Calculated properties

Q: What does r2SCAN give for an Y-for-Ba substitution in Ba2 La1 O6 Ta1 (R3̄, no. 148) (doped with 12.5% yttrium)?
A: The calculated widest band gap in the vicinity of the Fermi level is 4.199 eV and the calculated ε(lowest unoccupied) − ε(highest occupied) is 0.000 eV.

Q: What does HSEsol give for a Bi-for-S substitution (3-fold site) in a sheet of scandium(III) sulfide (1/21 substitution)?
A: The calculated widest band gap in the vicinity of the Fermi level is 0.853 eV, the calculated ε(lowest unoccupied) − ε(highest occupied) is 0.643 eV, the total magnetic moment per cell is 1 μB and the largest atomic spin magnetic moment is 0.355 μB.

Q: What does r2SCAN give for Te substituting for Se (site 2 of 3) in BaSrGeSe4 (P21/m) (1 in 16)?
A: The calculated widest band gap in the vicinity of the Fermi level is 1.900 eV and the calculated ε(lowest unoccupied) − ε(highest occupied) is 1.900 eV.

Task: estimate the r2SCAN+D3(BJ) result for a Pt-for-vanadium substitution in vanadium monoselenide (Cmcm, no. 63) (1/16 substitution) (remark: doubtful).
Answer: calculated widest band gap in the vicinity of the Fermi level 0.386 eV and calculated ε(lowest unoccupied) − ε(highest occupied) 0.000 eV